DFT results

1. orthorhombic FeMnNi3 in Cmcm, external pressure of 5 GPa: PBEsol+DMFT largest screened d-shell local moment in the paramagnetic phase 3.453 Bohr magnetons, largest unscreened (instantaneous) d-shell local moment 3.629 Bohr magnetons
2. TaAu3 in Pmmn: r2SCAN ΔE_f -0.01 eV/atom
3. tetragonal Cs2CrF2I4 in I4/mmm: HSE06 net spin moment 0.32 μ_B/atom
4. hexagonal NbCo2 in P63/mmc, (10-10) in-plane biaxial strain of -3%: HSE06 calculated bandgap 0.00 eV; vs experiment: unstrained NbCo2 (MgCu2 type, Fd-3m): band gap = 0 eV (a metal, no gap)
5. trigonal Ca2PbCl6 in P-31m, (0001) in-plane biaxial strain of -0.75%: r²SCAN+D3(BJ) ΔE vs. the undeformed cell 0.662 meV atom⁻¹, average in-plane stress (σ_xx + σ_yy)/2 (tensile > 0) -0.391 GPa
6. orthorhombic Cu2GaBSe4 in Ama2: PET-MAD-S 1.6 (machine-learned potential) bulk modulus B 73 GPa
7. monoclinic Nb3Co2Rh in Cm, external pressure of 3 GPa: r2SCAN cell volume per atom 14.3 Å^3/atom
8. trigonal BAl2N2As in P3m1: PBEsol average electron effective mass 0.27 m0
9. Li2ReBr6 in P-31m: rVV10 (remark: not the ground state) lowest optical phonon frequency at Γ (imaginary shown as negative) 56.28 1/cm
10. rhombohedral Ag8In3Sn in R3m: PBEsol (remark: without LO-TO splitting) highest Γ-point phonon frequency 248 1/cm
11. tetragonal YbScRh2Te2 in P-4m2, (001) in-plane biaxial strain of +0.5%: r2SCAN strain perpendicular to the (001) plane -0.393 %
12. rhombohedral CaTcF6 in R-3: HLE17 (remark: doubtful: the average over energy may be far from the value at the Fermi level itself, and can even change the other way) DOS within ~0.2 eV of E_F 2.014 states/eV per atom
13. cubic CrGa in Pm-3m, uniaxially strained by +0.8% along [111]: PBEsol lattice parameter along the a axis 3.021 Å, density ρ 7.333 g cm⁻³, average nearest-neighbor distance 2.610 Å, min. Cr–1NN distance 2.610 Å, d_max from Cr to its first coordination shell 2.633 Å, strain averaged over the two transverse directions -0.192 %
14. tetragonal ordered ZnSe0.2Te0.8 in I-4: evGW0@r²SCAN calculated direct band gap 2.475 eV, 50th-percentile optical transition energy 5.735 eV
15. trigonal K2PuCl6 in P-3m1: HISS calculated bandgap 3.79 eV
16. PbGa2 in I4/mmm: WC calculated bandgap 0.00 eV
17. orthorhombic Cs2HfI3Cl3 in Fmm2: PBEsol calculated direct band gap 2.263 eV
18. BaCdO2 in P3121: HSE06 calculated bandgap 3.02 eV
19. monoclinic Ru4Cu3Al3 in Cm: PET-OMat-S (machine-learned potential) (remark: without LO-TO splitting) highest Γ-point phonon frequency 348 1/cm
20. trigonal BaMgAg2As2O8 in P-3: PBEsol cell volume per atom 13.4 Å^3/atom
21. trigonal HfZrMoS6 in P-31c: HSE06+D3(BJ) calculated bandgap 0.00 eV
22. orthorhombic ordered Zn0.4Cd0.6S0.2Se0.8 in Imm2: PET-MAD-S 1.6+D3(BJ) (machine-learned potential) (remark: without LO-TO splitting) highest Γ-point phonon frequency 294 1/cm
23. monoclinic SnReSe4 in P2/m: r2SCAN calculated bandgap 0.00 eV
24. triclinic NaAgI6 in P-1, (001) plane strained biaxially by +1.5%, remaining dimensions unchanged: HSE06 average electron effective mass 1.18 m0